Calculated properties

formula  symmetry  system  functional  remark  result
KAlSeTe  I212121  +1.2% uniaxial strain parallel to [010]  r2SCAN+SOC  -  mean atomic volume 33 A^3/atom
AlZn3  R-3m  +3% equibiaxial strain in (0001)  DFT (PBEsol)  doubtful: the k-mesh, or the interpolation on it, may be too coarse  strain energy 7.515 meV per atom; avg. in-plane stress (+ = tension) 1.480 GPa
KNaAu2Te2  Amm2  at the lattice parameters of KNaAu2Se2  GW (G₀W₀@HSE06)  -  theoretical bandgap 2.2 eV
CaAg2Se2  P-3m1  -  DFT (PBEsol)  -  lowest zone-centre optic mode frequency (negative when imaginary) 65.12 cm^-1
AgSn2  C2/m  -  DFT (PBEsol)  -  intrinsic resistivity at 300 K 19 uOhm cm
Mg2LaTaO6  C2/m  -  DFT (PBEsol)  -  mean atomic volume 13 A^3/atom
Tl3TeBr  C2/m  +1.5% biaxial strain in the (100) plane  HSE06 hybrid DFT  -  theoretical bandgap 1.0 eV
NbMo5Ir2  P-4m2  -  HSE06 hybrid DFT  -  theoretical bandgap 0.0 eV